Calculated properties

compound  symmetry  functional  lowest principal plasma energy [eV]  solar-weighted absorptance of a planar surface [%]  localized surface plasmon resonance quality factor −ε1/ε2 at 350 nm  R at 350 nm [%]  light transmittance τv of a layer of thickness 10 nm under daylight illumination [%]  absolute reflectance anisotropy between polarizations at 350 nm [points]
TlCu₂Te₂  I4/mmm  r2SCAN  1.76  58  0.12  46  44  16